Computed values

* fluorinated m-HfO₂(-111) at a coverage of 18.3 F atoms nm⁻², surface Hf atom (bonded to 4 F and 4 O; 2.2 Å below the adsorbate-free surface's top heavy atom) beside intact adsorbed H2S, coverage 0.76 per nm²: r2SCAN ΔSCF on r2SCAN+rVV10 geometries (remark: its lab check passed, but had no case like this; the surface is metastable, as it has a lower form; a bond of the surface opens; less sure for a transition metal in a compound) core-level Hf 4f7/2 binding-energy shift (relative to the substrate's own line) 1.00 eV, initial-state part of the Hf 4f7/2 shift (relative to the substrate's own line) 0.67 eV, final-state (screening) part of the Hf 4f7/2 shift (relative to the substrate's own line) 0.33 eV